1. amorphous gallium-zinc oxide (1:1 Ga:Zn), hydroxyl's H at interstitial H (charge +1): r2SCAN (remark: such values missed their lab check, which had only other elements; a learned potential made the glass; some sites include a lasting rearrangement of the glass) average absolute value of C_Q(²H) across 32 sites 0.232 MHz, ²H quadrupole coupling e²qQ/h (C_Q), smallest magnitude among 32 sites 0.122 MHz, ²H quadrupole coupling e²qQ/h (C_Q), largest magnitude among 32 sites 0.305 MHz, site-to-site variation in the absolute ²H quadrupole coupling constant C_Q (1σ, 32 sites) 0.049 MHz, mean absolute value of C_Q(H-2) over the 6 sites where its O neighbour is bonded to 2 Ga 0.200 MHz, mean magnitude of the ²H quadrupolar coupling constant C_Q over the 12 sites whose O is bonded to 1 Ga and 1 Zn 0.246 MHz
2. amorphous indium-gallium oxide (3:1 In:Ga), hydroxyl's H at interstitial H (charge -1; with two electrons trapped on metals): r2SCAN (remark: such values missed their lab check, which had only other elements; a learned potential made the glass; most sites may ionize in a larger cell; some sites aren't minima in HSE06; some sites include a lasting rearrangement of the glass; most sites are probably less stable than at charge +1) average absolute value of C_Q(²H) across 32 sites 0.230 MHz, ²H quadrupole coupling e²qQ/h (C_Q), smallest magnitude among 32 sites 0.098 MHz, ²H quadrupole coupling e²qQ/h (C_Q), largest magnitude among 32 sites 0.300 MHz, site-to-site variation in the absolute ²H quadrupole coupling constant C_Q (1σ, 32 sites) 0.053 MHz, mean absolute value of C_Q(H-2) over the 13 sites where its O neighbour is bonded to 2 In 0.245 MHz, mean magnitude of the ²H quadrupolar coupling constant C_Q over the 5 sites whose O is bonded to 2 In and 1 Ga 0.248 MHz